Computed values

DFT (r2SCAN) run on trigonal BaIrPtO6 (P312), biaxially strained by +0.5% in the (0001) plane (remark: doubtful: the gap is so narrow that the bands may be crossed or inverted) finished: theoretical band gap = 0.13 eV
PBEsol+SOC run on Rb2Sc2Bi2S (I4/mmm) finished: theoretical band gap = 0.00 eV
EV93 run on trigonal HfSn4Se10 (P-3m1), -3% axial strain in the [1-100] direction finished: theoretical band gap = 0.53 eV
MGGAC run on tetragonal HfTaMn2 (P4/mmm) finished: theoretical band gap = 0.00 eV